According to revTPSS, CSi$_3$O$_8$ in C2/m has an atomic volume of 8 Å^3/atom.
According to BLYP, Pb$_3$HfSn$_2$O$_9$ in Cmmm has an atomic volume of 15 Å^3/atom.
At the PBEsol level, MgHf$_2$O$_5$ in Cmcm (uniaxial strain ε = +0.75% along [001]) shows an atomic volume of 13 Å^3/atom.
According to PBEsol, MnFeNi in P3m1 (uniaxial strain ε = -1.5% along [0001]) has an atomic volume of 10 Å^3/atom.